Calculated properties

GGA-PBEsol run on gahnite (zinc aluminate), uniaxial [111] strain of +0.75% finished: calculated band gap = 3.87 eV